Calculated properties

crystal & theory & remark & E$_{a}$ relative to separately adsorbed reactants [eV] \\
\hline
AlBr + H → Al + HBr (all species adsorbed on Mo(321)) & r2SCAN+rVV10//rev-vdW-DF2 & the same calculation in rev-vdW-DF2 missed its lab check; only an estimate, as no saddle converged & 2.54 \\
the reaction cyclo[CCH2CH2CHCHCH2CH2CH]* + O* → cyclo[CCCH2CH2CHCHCH2CH2]* + OH* on Ru(0001) & optB88-vdW//rev-vdW-DF2 & the same calculation in rev-vdW-DF2 missed its lab check & 1.13 \\